According to r²SCAN, tetragonal ThFeCo<sub>4</sub>Si<sub>3</sub> (#123) has a shear modulus of elasticity of 114 GPa and a Young's modulus of 283 GPa.